Calculated properties

PET-MAD-S 1.6 (machine-learned potential) predicts that Mg2Pb3S3Se2 [R-3m] (remark: without LO-TO splitting) has a highest Γ-point phonon frequency of 316 cm^-1.

r2SCAN predicts that a neutral Fe-on-Co antisite (next to 6 Co, 7 Fe and 1 Pt) in Fe5Co7Pt2 [C2/m] (28-atom cell) has an electronic density of states near the Fermi level (within about 0.4 eV) of 0.599 states/eV per atom, a spin polarization around the Fermi energy of -56.37 %, a M_tot per cell of 57.58 μ_B and a largest atomic spin magnetic moment of 3.084 μ_B.

BEEF-vdW predicts that a Ge_{Al} center (next to 6 Ni and 2 Ru) in RuNi2Al3 [P-3m1] (1 in 18) has a substitutional energy of 1.2 eV.

LDA predicts that a Ti_{Ca} center in Ca2MgCu4Si3 [C222] (1 in 6) (remark: doubtful: it includes the strain energy of another functional's geometry) has a substitutional energy of 1.1 eV.

HSE06 gives a W_{Zr} center in Zr2Cu2GeSiP2 [P-4m2] (1 in 8) an electronic density of states near the Fermi level (within about 0.4 eV) of 0.217 states/eV per atom.

r2SCAN predicts that the (001) surface of MgCu4P2 [P42/mnm] (3.7 Å film) has a specific surface energy of 0.8 J m⁻².

r2SCAN+rVV10 predicts that a neutral Se vacancy (site 1 of 3) in Mo2Se3Te [P3m1] (24-atom cell) has a mean outward displacement of first-shell atoms from the defect site of -0.033 Å and a maximum host-atom displacement Δr_max of 0.039 Å.

LAK predicts that CsRbBr2F12 [R-3m] (remark: doubtful: it includes the strain energy of another functional's geometry) has a mixing enthalpy with respect to R-3m CsBrF6 and R-3m RbBrF6 of 2.137 meV per atom.

r2SCAN gives eta-Mn3N2 (remark: not the ground state) a unit-cell parameter a of 2.930 Å and a c lattice constant of 12.06 Å. Measurements on it find a = 2.977, c = 12.265 Å (powder, XRD Rietveld refinement).

r2SCAN gives the (11-20) InGa4P2Sb3 surface [R3m] (8.4 Å film) a specific surface energy of 0.5 J m⁻².

PBEsol predicts that Pt substituting for Ni (site 1 of 2) in MgNi2IrO6 [R3] (1 in 8) has an electronic density of states near the Fermi level (within about 0.4 eV) of 0.538 states/eV per atom, a spin polarization around the Fermi energy of 24.66 %, a M_tot per cell of 4.005 μ_B and a largest atomic spin magnetic moment of 0.787 μ_B.

r2SCAN+rVV10 predicts that a Hg_{Bi} center in GeBi2Te4 [R-3m] (1 in 8) has a unit-cell parameter a of 4.318 Å, a c lattice constant of 41.79 Å, a ⟨dNN⟩ (dopant site, 6-fold coordination) of 3.339 Å and a change in average atomic volume of -1.205 %.

HSE06 predicts that the (010) Mg2SiO4 surface [Fddd] (11.6 Å film) has an ionization potential (IP) of 8.4 eV.

r2SCAN gives Ta5Pt [C2/m] a formation energy of -0.3 eV/atom.

HSE06+D3(BJ) gives Hf3Ti2S2Se8 [P3m1] a calculated max. energy gap near EF of 0.498 eV and a calculated electronic gap between occupied and empty levels of 0.498 eV.

PBEsol gives Tl substituting for Hg in Ag2HgSnS2Te2 [C2] (1 in 4) a calculated electronic gap between occupied and empty levels of 0.000 eV.

r2SCAN gives the (10-11) surface of Fe2Co2Al [R-3m] (9.9 Å film) an electronic density of states near the Fermi level (within about 0.2 eV) of 0.455 states/eV per atom, a spin polarization around the Fermi energy of -37.85 % and a largest atomic spin magnetic moment of 3.035 μ_B.

AM05 gives a Ni_{Ta} center in D022 TaAl3 [I4/mmm] (1 in 9) (remark: doubtful: it includes the strain energy of another functional's geometry) a substitutional energy of 0.9 eV.

MACE-MPA-0 (machine-learned potential) gives a Ca_{Mg} center in Ba2MgBiO6 [Fm-3m] (1 in 4) a substitutional energy of -0.4 eV.

HSE06 gives a Ni_{Ca} center in CaAl2O4 [P21/m] (1 in 4) a calculated max. energy gap near EF of 4.343 eV, a calculated electronic gap between occupied and empty levels of 4.343 eV, a M_tot per cell of 2 μ_B and a largest atomic spin magnetic moment of 1.728 μ_B.

r2SCAN gives an Au_{Cu} center (site 1 of 2) in Co11Cu3 [P-6m2] (11.1% Au) a unit-cell parameter a of 2.487 Å, a c lattice constant of 28.85 Å, a ⟨dNN⟩ (dopant site, 12-fold coordination) of 2.573 Å and a change in average atomic volume of 1.569 %.

rev-vdW-DF2 predicts that a Hf_{Te}[0] center (next to 3 Hf) in HfPtTe4 [P-3m1] (24-atom cell, from the pure elements) (remark: doubtful: it includes the strain energy of another functional's geometry) has a formation enthalpy of 3.8 eV.

AM05 gives Zr6RuTe2 [P-62m] a formation energy of -0.6 eV/atom.

r2SCAN gives a Ni_{Cr} center (14-fold site) in Cr [Pm-3n] (1 in 32) a substitutional energy of 0.8 eV.